Computed values

Within HSE06, BiSbSe₃ (R3m, rhombohedral) is found to have a calculated smallest direct band-gap energy Eg,dir of 0.59 eV.